Ta3Mo3C [P4/nmm]
functional: r²SCAN
volume per atom: 15.2 Å3/atom

Ru3AlSb4 [P-4n2]
functional: r2SCAN+rVV10
volume per atom: 18.9 Å3/atom